Calculated properties

crystal  system  functional  total IAO charge of the explicit outer hydration shell [e]
[WO(C₄H₄O₆)(OH)₂(H₂O)] in water  octahedral, singlet, ligand bound by 1 alcohol O and 1 carboxyl O, protonated at alcohol O and carboxyl O; ligand, in any protonation state: L-tartrate  ωB97M-V/SMD//B3LYP-D4 with 12 explicit outer waters  0.26
aqueous [TiF2(OH)3(H2O)]⁻  octahedral, singlet  ωB97M-V/SMD//B3LYP-D4 with 12 explicit outer waters  -0.20
[MoO₂Cl₂(OH)]2− in water  trigonal bipyramidal, doublet  ωB97M-V/SMD//B3LYP-D4 with 12 explicit outer waters  -0.46
[WO₂(C₆H₄NO₂)(OH)(H₂O)] in water  octahedral, singlet, ligand bound by 1 carboxyl O and 1 ring N; ligand, in any protonation state: picolinate  ωB97M-V/SMD//B3LYP-D4 with 12 explicit outer waters  0.05